Simulation summary

compound; space group; functional; result
Pb2TiSnO6; R3, rhombohedral; DFT-r2SCAN; "mass density 8.65 g/cm3; cohesion energy 5.11 eV/atom"
Zn4In2As3I5; Pmm2, orthorhombic; DFT-r2SCAN; "mass density 5.07 g/cm3; energy relative to competing phases 29 meV atom⁻¹; cohesion energy 2.33 eV/atom"